Calculated properties

the reaction CHC* → CH* + C* on Rh(100) / RPBE//rev-vdW-DF2 / activation barrier from the adsorbed reactant 1.21 eV
surface reaction CHCHCCHCC_ads → CCHCC_ads + C2H2_ads over Ir(100) / rev-vdW-DF2 (remark: this method missed its lab check) / activation barrier from the adsorbed reactant 1.30 eV
decomposition of *HCOOH to *HCO and *OH on C6H6-modified Mo(110) (C6H6 coverage 1.7 nm⁻²), 1.75 nm² cell / RPBE//rev-vdW-DF2 / activation barrier from the adsorbed reactant 0.20 eV / reverse activation barrier from the separately adsorbed products 1.41 eV
reaction SiH3CH3* → SiH2CH3* + H* on Si-terminated tetragonal MoSi2(112) precovered with 3.6 (Cp) per nm², 1.65 nm² cell / RPBE//rev-vdW-DF2 (remark: the layer rearranges into a higher form than its reference, and a lower one may exist; the search may have missed a lower arrangement of the layer; the reactant is unbound in this method, so this means little) / activation barrier from the adsorbed reactant 1.64 eV
the reaction Mo(NH)(PF3)4* → Mo(NH)(PF3)3* + PF3* on Mo/N-terminated β-Mo2N(001) / r2SCAN+rVV10//rev-vdW-DF2 (remark: the same calculation in rev-vdW-DF2 missed its lab check; a bond is so stretched that an adsorbate may be little more than its pieces; further bonds break past the saddle) / activation barrier from the adsorbed reactant 0.03 eV
reaction Ru(cymene)(tmm)* → Ru(cyclo[C(C(CH3)2)CHCHC(CH3)CHCH])(tmm)* + H* on Ru(0001) precovered with 7.5 O per nm², 1.59 nm² cell, cymene: p-cymene, tmm: trimethylenemethane / RPBE//rev-vdW-DF2 (remark: the barrier may be too high, as the path starts above the reactants' lowest state; the reactant is unbound in this method, so this means little) / activation barrier from the adsorbed reactant 2.44 eV
reaction tmm* → CH2C(CH)CH2* + H* on Al/Ru-terminated RuAl(110), tmm: trimethylenemethane / RPBE//rev-vdW-DF2 / activation barrier from the adsorbed reactant 0.62 eV
Si2H6* → 2SiH3* step on Si-terminated TaSi2(10-12) + 15.7 F/nm², 1.53 nm² cell / optB88-vdW//rev-vdW-DF2 (remark: the same calculation in rev-vdW-DF2 missed its lab check on clean surfaces' barriers; the surface itself rearranges; the layer rearranges into a lower form than its reference; it may split as it lands; the layer has a lower arrangement that the search missed; the barrier may be too high, as the path starts above the reactants' lowest state; counts from the reactant's rearranged layer; the top may be too high, as its layer is in a higher form than the reactant's; the search may have missed a lower arrangement of the layer; may include a further rebuilding of the surface; a lower path, on which other bonds change too, may exist) / activation barrier from the adsorbed reactant 1.75 eV